Computed values

formula; space group; case; theory; remark; result
MoN6Ta5; P31m, No. 157; substitutional P impurity at the N site (next to 5 Ta), 1 of 18 replaced; GGA-PBEsol; -; density of states within about 0.4 eV of the Fermi energy 0.323 states/eV per atom
CdCsInP2; C2/m, No. 12; substitutional Si impurity at the P site (3-fold site), 1 of 12 replaced; r²SCAN; -; "calculated largest energy gap near the Fermi level 0.977 eV; calculated energy separation between the highest filled and lowest empty states 0.000 eV"
Au6CuV; Pmmm, No. 47; -; r²SCAN; -; "a-axis lattice constant 4.060 Å; length of lattice vector b 4.063 Å; lattice constant c 8.061 Å"
AgAu2Zn; P4/mmm, No. 123; (110) facet, 6.3 Å thick film; r²SCAN; doubtful; workfunction 4.5 eV